Calculated properties

compound; symmetry; system; theory; d_NN(Fe) at the dislocation core, q = +1 [Å]; Löwdin Q(Fe), core site, charge state +1 [e]; Hirshfeld μ(Fe), core site, charge state +1 [Bohr magnetons]; distance of the lowest-energy site from the dislocation core centre, charge state +1 [Å]; excess Voronoi volume of its most stable site in the clean dislocation core, for charge state +1 [%]
aluminium arsenide; F-43m; substitutional Fe on the Al site at the Al-core 30° Shockley partial, Burgers vector 1/6⟨112⟩, line along ⟨110⟩, glide plane (111), core structure: glide set, with its core atoms paired along the line, one defect per 16.1 Å of line; r2SCAN; 2.37; 0.99; 3.42; 0.6; 0.9